- SrMg$_{3}$Cu (P2$_{1}$/m): r2SCAN meta-GGA electronic DOS at the Fermi energy 0.51 per eV per atom
- NaTl$_{2}$Sc$_{3}$F$_{12}$ (R-3m): r2SCAN meta-GGA electron effective mass for density of states calculations 1.3 mₑ, effective conduction band density of states (300 K) 3.9e+19 cm⁻³, energy offset of the second conduction band from the first 0.33 eV, valence-band hole effective mass 9.8 mₑ, valence band DOS mass 10 mₑ, effective density of states at the valence band edge at 300 K 8.2e+20 cm⁻³
- Mg$_{3}$Ir$_{2}$CuIn$_{3}$ (P-62m): r2SCAN meta-GGA average QTAIM atomic volume of Mg 5.8 Å3, average QTAIM atomic volume of Ir 29.5 Å3, average QTAIM atomic volume of Cu 17.9 Å3, average QTAIM atomic volume of In 21.6 Å3
- HfTa2Si (Cmcm): r2SCAN meta-GGA unscreened plasma frequency 3.03 eV, rms band velocity at the Fermi level 3.32 ×10⁵ m/s, interconnect figure of merit ρλ 20.3 ×10⁻¹⁶ Ω m², smallest principal plasma frequency 2.73 eV, maximum plasma energy ħω_p 3.29 eV, resistivity × MFP along the best axis 18.4 ×10⁻¹⁶ Ω m²
- AgAlMo2O8 (C2/c): HSE06 hybrid DFT calculated direct gap E$_{g}$^dir 4.38 eV, calculated energy gap including spin-orbit interaction 4.31 eV
- ordered Ru$_{2}$ZnSn$_{0.5}$Ge$_{0.5}$ (P4/mmm): r2SCAN meta-GGA DOS at the Fermi level (SOC included) 0.80 per eV per atom
- AgH3C5O3S (P-1): r2SCAN meta-GGA main component V$_{zz}$ of the EFG tensor at Ag 5.84 ×10²¹ V/m², EFG asymmetry (Ag) 0.50, main component V$_{zz}$ of the EFG tensor at S -0.80 ×10²¹ V/m², EFG asymmetry (S) 0.62, magnitude of the S quadrupole coupling constant 1.35 MHz, frequency of the uppermost S NQR line 0.714 MHz
- Hf$_{4}$C$_{2}$AsP (P-6m2): r2SCAN meta-GGA average QTAIM atomic volume of Hf 12.4 Å3, average QTAIM atomic volume of C 15.1 Å3, average QTAIM atomic volume of As 22.9 Å3, average QTAIM atomic volume of P 21.5 Å3
- Tl2SrCaCl6 (R3): r²SCAN+SOC hole-band spin splitting 0.00 meV, conduction-electron spin splitting 69 meV, spin-splitting parameter α of the conduction band 0.40 eV Å
- CsEuMnO$_{3}$ (Cmcm): r²SCAN+U shifted to the HSE06 gap n$_{∞}$ 2.14, ion-clamped dielectric constant 4.59, static electronic birefringence 0.600, birefringence (λ = 589 nm) 1.453, direct-transition absorption onset at α = 1 × 10⁴ cm⁻¹ 1.66 eV, calculated blueshift of the absorption onset from the bandgap 0.01 eV
- KLiMoO4 (Cc): r2SCAN meta-GGA electron effective mass along a direction 7° from [001] 6.0 mₑ, m$_{e}$* at 7° from the (100) plane normal 15 mₑ, electron m* (∥ b) 16 mₑ
- Pd4InSb12 (Im-3): r²SCAN+rVV10 EFG asymmetry (Sb) 0.79, magnitude of the Sb quadrupole coupling constant 100 MHz, frequency of the uppermost Sb NQR line 27.4 MHz
- ScHfN$_{2}$ (P6$_{3}$/mmc): r2SCAN meta-GGA average QTAIM atomic volume of Sc 9.6 Å3, average QTAIM atomic volume of Hf 10.6 Å3, average QTAIM atomic volume of N 13.0 Å3
- Sc$_{6}$RuIn$_{2}$ (P-62m): r2SCAN meta-GGA bandwidth of hyperbolic dispersion 0.00 eV, average imaginary part of the interband relative permittivity (800–2500 nm) 32
- Pb$_{2}$O$_{3}$ (P2$_{1}$/c): r2SCAN meta-GGA CBM effective mass 1.40 mₑ
- Fe$_{5}$Co$_{2}$ (C2/m): r2SCAN meta-GGA atomic volume 11.5 Å^3/atom
- KBaFeO$_{3}$ (Cmce): r²SCAN+U elastic tensor component C$_{11}$ 107 GPa, elastic tensor component C$_{12}$ 33.7 GPa, elastic tensor component C$_{13}$ 35.2 GPa, elastic tensor component C$_{22}$ 94.5 GPa, elastic tensor component C$_{23}$ 41.2 GPa, elastic tensor component C$_{33}$ 104 GPa
- La3Sn5 (Cmcm): r2SCAN meta-GGA real part of the dielectric function at 633 nm 2.7, imaginary relative permittivity (2nk) at 633 nm 25
- NaCaLaCl$_{6}$ (P-31c): r²SCAN+SOC hole-band spin splitting 0.00 meV, linear-in-k valence-band spin-splitting parameter 0.00 eV Å, conduction-electron spin splitting 0.00 meV, spin-splitting parameter α of the conduction band 0.00 eV Å
- Cu$_{3}$O$_{2}$(AsF$_{6}$) (C2/m): r²SCAN+U+rVV10 O 2p PDOS per atom integrated over occupied states 5.2, occupied O 2p band center relative to the Fermi level -3.39 eV, F 2p PDOS per atom integrated over occupied states 5.4, occupied F 2p band center relative to the Fermi level -6.35 eV
- YSc$_{2}$Mg$_{9}$ (R-3m): r2SCAN meta-GGA E$_{f}$ 0.00 eV per atom
- vacancy-ordered double perovskite cesium titanium iodide: r²SCAN+rVV10 atomic volume 41.4 Å^3/atom
- YAg$_{4}$Al$_{2}$ (I4/mmm): r2SCAN meta-GGA compression modulus 102 GPa
- BiPt2O6 (P-31m): r2SCAN meta-GGA CIELAB lightness L* 56, a* coordinate in CIELAB color space -3, CIELAB yellow-blue coordinate b* -4, chroma C* 5